DFT results

According to PET-MAD-S 1.6 (machine-learned potential), Ti<sub>2</sub>NbGe<sub>6</sub> (titanium niobium germanide) [No. 21] (remark: without LO-TO splitting) has a top zone-centre optical mode of 280 cm-1.